DFT results

Hf2Ta3Nb2C7 (space group I4mm), point defect N_C (site 6 of 7), 14.3% N-doped / r2SCAN / DOS near E_F (about ±0.4 eV): 0.285 states/eV per atom
Mg3ZnGa4 (space group P-1), neutral Ga-on-Zn antisite, 32-atom cell / HSEsol / DOS near E_F (about ±0.4 eV): 0.311 states/eV per atom
BaMgAu (space group P31m), point defect Mg_i (q = 0), supercell of 27 atoms / r2SCAN / DOS near E_F (about ±0.4 eV): 0.588 states/eV per atom
Ti6NO2 (space group P-31m), point defect O_i (q = 0), supercell of 27 atoms / PBEsol / DOS near E_F (about ±0.4 eV): 0.618 states/eV per atom